DFT results

r2SCAN+D3(BJ) gives USbAsO6 (C2/m) (2 + 2 superlattice) an average distance between Sb and its 4 nearest neighbours of 2.079 Å and an average distance between As and its 4 nearest neighbours of 1.947 Å.